First-principles data

Formula & Case & Theory & Hirshfeld charge of the S atom (in the second atomic layer) [e] & Hirshfeld charge of the S atom (in the third atomic layer) [e] & Hirshfeld charge of the S atom (in the fifth atomic layer) [e] \\
\hline
4H-SiC(11$\bar{2}$0):H surface & neutral S atom on C's site, 1.07 nm² supercell & r2SCAN+rVV10 & 0.06 & 0.07 & 0.07 \\